When a free-standing 0.75 nm thick (101) film of CuAl2 [I4/mcm] (12 atomic layers, both faces Al-terminated and cut 0.34 Å above the next Cu layer, with 4.3 O atoms/nm² adsorbed in an ordered layer on the top face) is calculated with PBEsol on rescaled r2SCAN geometries, the density of states at the Fermi level (per atom of the conductor) is 0.259 states/(eV atom).